Calculated properties

- the aqueous equilibrium [Hf(OH)2(H2O)6]²⁺ + HSO4⁻ + H⁺ ⇌ [Hf(SO4)(H2O)7]²⁺ + H2O, ligand, in any protonation state: sulfate: ωB97M-V/SMD//B3LYP-D4 with no outer waters and a literature proton hydration energy (remark: not checked against measurements, and ωB97M-V/SMD's mean absolute error on binding constants is 8.1 log units) log10 equilibrium constant (25 °C) 2.9, standard reaction Gibbs energy at 25 °C -16.7 kJ mol⁻¹
- ligand-exchange equilibrium [Hf(OH)2(H2O)6]²⁺ + C5H8O2 ⇌ [Hf(C5H7O2)(OH)(H2O)4]²⁺ + 3 H2O in water, ligand, in any protonation state: acetylacetonate: ωB97M-V/SMD//B3LYP-D4 with no outer waters (remark: not checked against measurements, and ωB97M-V/SMD's mean absolute error on binding constants is 8.1 log units) log10 equilibrium constant (25 °C) 8.5, standard reaction Gibbs energy at 25 °C -48.6 kJ mol⁻¹
- reaction [TaO(OH)3(H2O)2] + C4H7NO4 ⇌ [Ta(C4H5NO4)(OH)3] + 3 H2O in aqueous solution, ligand, in any protonation state: iminodiacetate: ωB97M-V/SMD//B3LYP-D4 with 12 explicit outer waters (remark: not checked against measurements, and ωB97M-V/SMD's mean absolute error on binding constants is 1.8 log units) log10 equilibrium constant (25 °C) 5.1, standard reaction Gibbs energy at 25 °C -29.4 kJ mol⁻¹
- reaction [MoO3(OH)]⁻ + C6H8O7 ⇌ [MoO2(C6H6O7)(OH)]⁻ + H2O in aqueous solution, ligand, in any protonation state: citrate: ωB97M-V/C-PCM//B3LYP-D4 with no outer waters (remark: not checked against measurements, and ωB97M-V/SMD's mean absolute error on binding constants is 8.1 log units) log10 equilibrium constant (25 °C) 9.1
- ligand-exchange equilibrium [As(OH)3] + C3H4O4 ⇌ [As(C3H3O4)(OH)2] + H2O in water, ligand, in any protonation state: malonate: ωB97M-V/SMD//B3LYP-D4 with 12 explicit outer waters plus a DLPNO-CCSD(T) correction found without them (remark: not checked against measurements, and ωB97M-V/SMD's mean absolute error on binding constants is 1.8 log units; a structure keeps a stray imaginary mode) log10 equilibrium constant (25 °C) -1.7
- aqueous equilibrium [Sb(OH)3] + NO3⁻ + H2O + H⁺ ⇌ [Sb(NO3)(OH)2(H2O)2], ligand, in any protonation state: nitrate: PBE0-D3(BJ)/SMD//B3LYP-D4 with no outer waters and a literature proton hydration energy (remark: not checked against measurements, and ωB97M-V/SMD's mean absolute error on binding constants is 8.1 log units) log10 equilibrium constant (25 °C) -4.5
- ligand-exchange equilibrium [TaO(OH)3(H2O)2] + H4SiO4 ⇌ [Ta(H3SiO4)(OH)4(H2O)] + H2O in water, ligand, in any protonation state: silicate: r2SCAN-D4/SMD//B3LYP-D4 with 12 explicit outer waters (remark: not checked against measurements, and ωB97M-V/SMD's mean absolute error on binding constants is 1.8 log units) log10 equilibrium constant (25 °C) 2.9
- the aqueous equilibrium [SiO(OH)3]⁻ + C2H2O4 ⇌ [Si(C2O4)(OH)3]⁻ + H2O, ligand, in any protonation state: oxalate: r2SCAN-D4/SMD//B3LYP-D4 with 12 explicit outer waters (remark: not checked against measurements, and ωB97M-V/SMD's mean absolute error on binding constants is 1.8 log units) log10 equilibrium constant (25 °C) 1.9
- the aqueous equilibrium [TaO(OH)3(H2O)2] + C10H16N2O8 ⇌ [Ta(C10H12N2O8)(OH)(H2O)] + 4 H2O, ligand, in any protonation state: ethylenediaminetetraacetate: ωB97M-V/SMD//B3LYP-D4 with no outer waters (remark: not checked against measurements, and ωB97M-V/SMD's mean absolute error on binding constants is 8.1 log units) log10 equilibrium constant (25 °C) 20.7, standard reaction Gibbs energy at 25 °C -118.3 kJ mol⁻¹
- ligand-exchange equilibrium [TaO(OH)3(H2O)2] + HNO2 ⇌ [Ta(NO2)(OH)4(H2O)] + H2O in water, ligand, in any protonation state: nitrite: ωB97M-V/C-PCM//B3LYP-D4 with no outer waters (remark: not checked against measurements, and ωB97M-V/SMD's mean absolute error on binding constants is 8.1 log units) log10 equilibrium constant (25 °C) 5.5
- complexation of [TiOCl2(H2O)3] by Cl⁻ in water that consumes H⁺ and yields [TiCl3(OH)(H2O)2] plus H2O: r2SCAN-D4/SMD//B3LYP-D4 with no outer waters and a literature proton hydration energy (remark: not checked against measurements, and ωB97M-V/SMD's mean absolute error on binding constants is 8.1 log units; a structure keeps a stray imaginary mode) log10 equilibrium constant (25 °C) 5.8
- the aqueous equilibrium [TeOF4(OH)]⁻ + HF ⇌ [TeOF5]⁻ + H2O: r2SCAN-D4/SMD//B3LYP-D4 with 12 explicit outer waters (remark: not checked against measurements, and ωB97M-V/SMD's mean absolute error on binding constants is 1.8 log units) log10 equilibrium constant (25 °C) -5.1